* Zr2IrCo (R-3m), +2.25% shear strain between [110] and [001]: DFT (r2SCAN) net magnetization 0.00 μ_B/atom
* A15 Fe (Pm-3n): DFT-LDA net magnetization 2.11 μ_B/atom; vs measured: Fe (phase not stated): saturation moment per atom = 2.22 μB (bulk crystalline)
* H4MnAs3NS6 (R3): DFT (r2SCAN) net magnetization 0.33 μ_B/atom
* AuCuFe2O4 (P-6m2), -2.4% (0001) biaxial strain: SCAN+rVV10 net magnetization 1.21 μ_B/atom
* MnPd6In (I4mm): DFT (PBEsol) net magnetization 0.57 μ_B/atom
* NbFe2 (Fd-3m), spins alternating (001) planes: DFT (PBEsol) net magnetization 0.00 μ_B/atom
* CrAs2Se6 (R3): r²SCAN+rVV10 net magnetization 0.23 μ_B/atom
* Ag3Mn3VTe8 (R-3m): DFT (PBEsol) net magnetization 0.87 μ_B/atom
* RbCrTeO6 (P312), at 5 GPa: DFT (r2SCAN) net magnetization 0.11 μ_B/atom
* MnGe4S5 (I4), in the MnGe4Se5 lattice: DFT (r2SCAN) net magnetization 0.50 μ_B/atom
* Fe5Si (P-62m): MVS net magnetization 2.06 μ_B/atom
* Mn2Cu3 (I4/mmm): BEEF-vdW (remark: not the ground state) net magnetization 1.52 μ_B/atom
* Cu2Sb-type MnAlGe, -0.75% (001) biaxial strain: DFT (r2SCAN) net magnetization 0.72 μ_B/atom; vs measured: unstrained MnAlGe (Cu2Sb type, P4/nmm): saturation moment per atom = 0.567 μB (spontaneous moment)
* VSeS (Pm), AFM, alternating (001) planes: HSE06+D3(BJ) net magnetization 0.02 μ_B/atom
* CrWNi10 (Cm): DFT (PBEsol) (remark: doubtful) net magnetization 0.17 μ_B/atom
* CrPd2Cu6 (C2/m): MS-PBEl net magnetization 0.40 μ_B/atom